{"formula": "freestanding (111)-oriented cubic fluorite CeO2 (Fm-3m) film 5 cation layers thick", "case": "bare slab, in-plane cell relaxed, areas from the unrelaxed cell", "xc": "r2SCAN+rVV10", "remark": "this method missed its lab check", "interlayer relaxation between cation layers 1 and 2 relative to the bulk (numbered from the surface, averaged over both faces) [%]": 1.2, "interlayer relaxation between cation layers 2 and 3 relative to the bulk (numbered from the surface, averaged over both faces) [%]": 1.9}
{"formula": "free-standing (100) slab of tetragonal (P42/nmc) Hf0.5Zr0.5O2 with 8 cation layers", "case": "indices based on a 3.6 × 3.6 × 5.2 Å unit cell, layered Hf/Zr ordering, 1 adsorbed H2O per face, 37 Å² surface cell", "xc": "r2SCAN+rVV10", "remark": "not checked against measurements; it may have no barrier to the lower form; only metastable", "interlayer relaxation between cation layers 1 and 2 relative to the bulk (numbered from the surface, averaged over both faces) [%]": -19.8, "interlayer relaxation between cation layers 2 and 3 relative to the bulk (numbered from the surface, averaged over both faces) [%]": 14.8, "interlayer relaxation between cation layers 3 and 4 relative to the bulk (numbered from the surface, averaged over both faces) [%]": -9.0, "interlayer relaxation between cation layers 4 and 5 relative to the bulk (numbered from the surface, averaged over both faces) [%]": 8.6}